r2SCAN meta-GGA gives zirconium nickel tin (P-62m, no. 189) (on the lattice of ZrNiAl) an average DOS within approximately ±0.2 eV of the Fermi level of 0.772 states/eV per atom.
DFT (PBEsol) predicts that AlSiY (Cmcm, no. 63) (on the lattice of YAlGe) has an average DOS within approximately ±0.2 eV of the Fermi level of 0.284 states/eV per atom.
r2SCAN meta-GGA predicts that WMoRu6 (P-6m2) has an average DOS within approximately ±0.2 eV of the Fermi level of 1.001 states/eV per atom.
DFT-LDA predicts that AsNbPTa (Imm2, no. 44) (at 2.5 GPa) has an average DOS within approximately ±0.2 eV of the Fermi level of 0.158 states/eV per atom.
rSCAN gives ordered Ga0.5Al0.5Sb (Cm, no. 8) (+2.25% shear strain between [100] and [010]) an average DOS within approximately ±0.2 eV of the Fermi level of 0.365 states/eV per atom and a mean carrier speed at the Fermi energy of 9.661 10⁵ m/s.
r2SCAN meta-GGA predicts that MoCrC2Se2 (P2/m) has an average DOS within approximately ±0.2 eV of the Fermi level of 0.416 states/eV per atom.
DFT (PBE) predicts that C3Ge2Si5 (Imm2, no. 44) has an average DOS within approximately ±0.2 eV of the Fermi level of 0.180 states/eV per atom.
DFT (PBEsol) predicts that Au5Sb (R32, no. 155) (+1.6% biaxial strain in the (0001) plane) (remark: doubtful) has an average DOS within approximately ±0.2 eV of the Fermi level of 0.246 states/eV per atom and a strain energy per atom of 2.449 meV per atom.
DFT (PBEsol) predicts that Ir2Co5Ni (C2/m) (+1.6% uniaxial strain along [100]) has an average DOS within approximately ±0.2 eV of the Fermi level of 1.271 states/eV per atom, a spin polarization near EF of -31.92 %, a highest spin moment of any atom of 1.775 μB, a strain energy per atom of 3.277 meV per atom and an axial stress under uniaxial loading (tensile positive) of 5.628 GPa.
DFT (PBE) predicts that Ru3Pt (Imm2) (+0.75% biaxial strain in the (001) plane) has an average DOS within approximately ±0.2 eV of the Fermi level of 1.170 states/eV per atom, a mean carrier speed at the Fermi energy of 3.677 10⁵ m/s and a direction-averaged in-plane stress σip (positive for tension) of 4.176 GPa.
DFT (PBE) gives Ge3PbSi2 (P3m1, no. 156) (+1.5% biaxial strain in the (0001) plane) an average DOS within approximately ±0.2 eV of the Fermi level of 0.133 states/eV per atom, a strain energy per atom of 4.013 meV per atom and a direction-averaged in-plane stress σip (positive for tension) of 1.623 GPa.
rev-vdW-DF2 predicts that AgAlCo (I4mm, no. 107) (-0.8% uniaxial strain along [001]) (remark: doubtful) has an average DOS within approximately ±0.2 eV of the Fermi level of 0.465 states/eV per atom.